Simulation summary

NiAl (Pm-3m, No. 221), randomly distributed substitutional Zr on Al sites, concentration 24% on the aluminum sublattice, 11.8 per 100 sites overall, frozen ions, orientationally averaged
functional: LDA + Kubo-Greenwood on PBEsol geometries
residual resistivity ρ_0: 91.5 uOhm cm
ρ_res/c (c = defect concentration): 7.8 μΩ cm per % of sites

CoSi2 (Fm-3m), antisite disorder, long-range order parameter 0.74, where 1 is ordered and 0 random, begun with parallel moments, atoms at rest, averaged over directions, two spin channels in parallel
functional: r²SCAN + Kubo-Greenwood on PBEsol geometries
remark: not checked against measurements; spin mixing could raise it; not fully relaxed; this functional tends to overestimate metals' moments
residual resistivity ρ_0: 146 uOhm cm

Cu (Fm-3m), randomly placed Zr atoms on Cu sites, 12.0 per 100 lattice sites, atoms at rest, averaged over directions
functional: PBEsol + Kubo-Greenwood
residual resistivity ρ_0: 113 uOhm cm
ρ_res/c (c = defect concentration): 9.4 μΩ cm per % of sites

ZrN (Fm-3m, No. 225), randomly distributed substitutional B on N sites, concentration 24% on the nitrogen sublattice, 12.0 per 100 sites overall, frozen ions, orientationally averaged
functional: LDA + Kubo-Greenwood on PBEsol geometries
residual resistivity ρ_0: 32.9 uOhm cm
ρ_res/c (c = defect concentration): 2.7 μΩ cm per % of sites

W (Im-3m, No. 229), randomly distributed substitutional Ga on W sites, concentration of 12.0 per 100 host sites, no thermal vibrations, isotropic average
functional: LDA + Kubo-Greenwood on PBEsol geometries
remark: spin-orbit coupling, which is left out, would probably raise it
residual resistivity ρ_0: 111 uOhm cm
ρ_res/c (c = defect concentration): 9.2 μΩ cm per % of sites

RuAl (Pm-3m), randomly placed W atoms on Al sites, 11.8 per 100 lattice sites, or 24% of the Al sites, atoms at rest, averaged over directions
functional: LDA + Kubo-Greenwood on PBEsol geometries
residual resistivity ρ_0: 122 uOhm cm
ρ_res/c (c = defect concentration): 10 μΩ cm per % of sites

Ir (Fm-3m, No. 225), randomly distributed substitutional Cu on Ir sites, concentration of 12.0 per 100 host sites, no thermal vibrations, isotropic average
functional: PBEsol + Kubo-Greenwood
residual resistivity ρ_0: 39.6 uOhm cm
ρ_res/c (c = defect concentration): 3.3 μΩ cm per % of sites

Mo (Im-3m, No. 229), randomly distributed substitutional Ge on Mo sites, concentration of 3.0 per 100 host sites, no thermal vibrations, isotropic average
functional: r²SCAN + Kubo-Greenwood on PBEsol geometries
residual resistivity ρ_0: 21.9 uOhm cm
ρ_res/c (c = defect concentration): 7.3 μΩ cm per % of sites

Ru65Mo35 in the amorphous state, quenched from the liquid, stationary atoms
functional: r²SCAN + Kubo-Greenwood on PBEsol geometries
remark: this method missed its lab check on glasses; a learned potential made the glass
residual resistivity: 101 uOhm cm

Co2Si (Pnma, No. 62), randomly distributed Co vacancies, 3.1 defects per 100 total sites or 5% of Co sites, initial moments parallel, no phonons, isotropic average, spin-up and spin-down conductivities summed
functional: r²SCAN + Kubo-Greenwood on PBEsol geometries
remark: the extrapolation to zero broadening is over 20% unsure; may be somewhat high, as the method gives the perfect crystal a resistivity too; spin mixing could raise it; unreliable and perhaps mostly an artifact, as the method gives even the perfect crystal a sizable resistivity; the host has few or slow carriers, so it may be off severalfold; functionals differ widely on it; any ferromagnetism of this host is weak, and may not be real; this functional tends to overestimate metals' moments
residual resistivity ρ_0: 73.7 uOhm cm
ρ_res/c (c = defect concentration): 24 μΩ cm per % of sites

Al (Fm-3m, No. 225), randomly distributed substitutional Zr on Al sites, concentration of 2.9 per 100 host sites, no thermal vibrations, isotropic average
functional: PBEsol + Kubo-Greenwood
residual resistivity ρ_0: 14.5 uOhm cm
ρ_res/c (c = defect concentration): 5.0 μΩ cm per % of sites

amorphous Ru54Mo36N10, melt-quenched, atoms at rest
functional: r²SCAN + Kubo-Greenwood on PBEsol geometries
remark: this method missed its lab check on glasses; a learned potential made the glass
residual resistivity: 117 uOhm cm